Computed values

formula & symmetry & theory & result & measured \\
\hline
BaPbTeO6 & P312 & HSE06 hybrid DFT & calculated band gap Eg 3.48 eV & - \\
(110) SnPd2Ba2 surface & #43 & r2SCAN meta-GGA & surface energy per unit area 0.71 J/m² & - \\
K3Ta3O12B2 & #189 & r²SCANh & calculated band gap Eg 4.09 eV & band gap 4.0 eV (tungsten bronze) \\
(11-1) SnHgAg2Te2S2 surface & #5 & r2SCAN meta-GGA & surface energy per unit area 0.19 J/m² & - \\